Simulation summary

[r2SCAN] monoclinic HfSnZrTiS8 [P2/m] (remark: doubtful: it includes the strain energy of another functional's geometry): E_mix (ref. Hf2ZrTiS8 and Sn2ZrTiS8, both P2/m) = -5.359 meV per atom